First-principles data

With ωB97M-V//r2SCAN+rVV10, we obtain for hexamethyldisilazane adsorbed on amorphous SiO2 with 4.1 OH per nm² (1.45 nm² cell) (remark: not checked against measurements; one patch of a glass that a learned potential made; the reference surface relaxed to a lower form; the slab has a lower form) a molecular adsorption energy (negative if bound) of -1.08 eV.